Calculated properties

With hybrid DFT (HSE06), we obtain for Sb at the Pt position in Cu3Au-type Pt₃Mn (1 in 24) a density of states within about 0.4 eV of the Fermi level of 0.435 states/eV per atom, a spin polarisation near the Fermi level of 6.19 % and a largest spin moment on one atom of 4.377 μB.
With rMS-RPBEl, we obtain for BaSrGa2Al2 (P4mm) a density of states within about 0.4 eV of the Fermi level of 0.309 states/eV per atom.
With hybrid DFT (HSE06), we obtain for the (11-20) surface of CsReCl6 (R-3) (14.0 Å film) an ionization energy of 7.27 eV.
Calculations on In at the Sr position (site 1 of 2) in Sr₃RaS₄ (Cmmm, No. 65) (1 in 12) with DFT (r2SCAN) yield a calculated widest gap near the Fermi level of 1.848 eV and a calculated gap between filled and empty levels of 0.000 eV.
With DFT-PBEsol, we obtain for a neutral O interstitial defect in Mo₃TiS₈ (Pmm2, No. 25) (24-atom cell) a density of states within about 0.4 eV of the Fermi level of 0.240 states/eV per atom.
With evGW0@r²SCAN, we obtain for ordered SnPtS₃.₅Te₀.₅ (Cm, No. 8) a calculated widest gap near the Fermi level of 1.447 eV and a calculated gap between filled and empty levels of 1.447 eV.
With DFT (r2SCAN), we obtain for Fe at the W position in ordered W₀.₅Mo₀.₅Ni (P4/mmm, No. 123) (1 in 8) (remark: doubtful) a net spin moment of the cell of 5.732 μB.
Calculations on the La₂H₅(110) surface (I4₁/amd, No. 141) (5.8 Å film) with hybrid DFT (HSE06) yield a work function of 2.03 eV.
Calculations on Al₁₀As₈BiP (P4̄, No. 81) with PBEsol0 yield a calculated band gap of 2.46 eV.
With hybrid DFT (HSE06), we obtain for the RhMg₂(110) surface (Cmcm, No. 63) (12.4 Å film) (remark: doubtful: it includes the strain energy of another functional's geometry) a surface energy of 1.38 J/m².
Calculations on the CuCo₂Ru(100) surface (I4̄m2, No. 119) (5.3 Å film) with rMS-RPBEl yield a density of states within about 0.2 eV of the Fermi level of 0.776 states/eV per atom, a spin polarisation near the Fermi level of -28.09 % and a largest spin moment on one atom of 2.077 μB.
Calculations on the (10-10) surface of NaSrBi (P-62m) (21.6 Å film) with PBEsol+D3(BJ) yield an ionization energy of 2.97 eV.
Calculations on ZnSnSrSb₂ (Cmc2₁, No. 36) with PET-OMat-S (machine-learned potential) yield a formation energy of -0.40 eV per atom.
Calculations on the CoEuGe₃(100) surface (I4mm, No. 107) (8.5 Å film) with DFT-PBEsol yield a surface energy of 1.19 J/m².
With hybrid DFT (HSE06), we obtain for the orthorhombic perovskite HfCaS₃(100) surface (7.0 Å film) a calculated band gap of 2.92 eV.
Calculations on Zn₅Hf₄Ca (P4/mmm, No. 123) with PET-OMAD-S (machine-learned potential) yield a bulk modulus of 93 GPa.
Calculations on W4Mo3 (C2/m) with PET-OMAD-S (machine-learned potential) yield a volume of 15.6 Å³ per atom.
Calculations on Sn₃Pt₂PdSc₃ (P6̄2m, No. 189) with WC yield a volume of 19.0 Å³ per atom.
With DFT (r2SCAN), we obtain for Sn2Pb3HgSe6 (C2/m) a density of states within about 0.4 eV of the Fermi level of 0.130 states/eV per atom.
With DFT-PBEsol, we obtain for the (010) surface of KCN (Cc) (8.7 Å film) a calculated smallest direct gap of 5.185 eV.
Calculations on the Ga₆NiLa₂(111) surface (Fm3̄m, No. 225) (10.2 Å film) with DFT (r2SCAN) yield a calculated band gap of 0.00 eV.
With DFT-PBEsol, we obtain for Ruddlesden-Popper Ni₂K₃F₇ (remark: not the ground state) a calculated gap between filled and empty levels of 0.502 eV.
Calculations on the YTe₂(100) surface (P4/nmm, No. 129) (6.6 Å film) with r²SCAN+SOC yield a density of states within about 0.2 eV of the Fermi level of 0.641 states/eV per atom.
With DFT (r2SCAN), we obtain for Bi substituting for Ti in A15 Ti3Ir (Pm-3n) (1 in 24) a lattice constant a of 5.026 Å, a mean distance from the doped site to its 14 nearest neighbours of 2.993 Å and a change in volume per atom of 1.571 %.